Task: estimate the DFT (PBEsol) result for CrCoPt2 [I4/mmm] (remark: not the ground state).
Answer: net magnetic moment μ 0.75 μB per atom

Q: What does r2SCAN meta-GGA give for Si substituting for C in W2C [Pbcn] (1 in 8)?
A: The cell length a is 4.803 angstrom, the lattice parameter b is 6.060 angstrom, the cell length c is 5.322 angstrom, the mean dopant-site bond length (CN = 6) is 2.422 angstrom and the change in cell volume per atom is 3.782 %.

Q: What does vdW-DF-cx give for Au_Co (site 1 of 2) in RuCo2CuAl4 [P4/mmm] (substitution level 1/8) (remark: doubtful: it includes the strain energy of another functional's geometry)?
A: The substitutional energy is 0.63 eV.

Q: What does BEEF-vdW give for the (100) surface of Ag4ZnIn2 [C2/m] (5.8 Å film)?
A: The specific surface energy is 0.58 J/m2.

Task: estimate the DFT (PBEsol) result for Vac_As^{0} (next to 6 Cu and 1 Mg) in MgCuAs [P3m1] (54 atoms per supercell, pure elements as reference).
Answer: energy of formation 1.91 eV

Q: What does PBEsol+D3(BJ) give for a neutral Ge vacancy (next to 3 Ge and 1 Sn) in SnSiGe2 [P3m1] (32-atom cell, from the pure elements) (remark: doubtful)?
A: The energy of formation is 1.96 eV.

Task: estimate the SCAN result for Vac_Ga^{0} in a sheet of RhGaSe3 (20-atom simulation cell).
Answer: total magnetic moment per cell 1 μ_B and largest atomic spin magnetic moment 0.332 μ_B

Task: estimate the r²SCAN+SOC result for the (100) surface of CaCu2GaGe [Imm2] (12.0 Å film).
Answer: WF 3.50 eV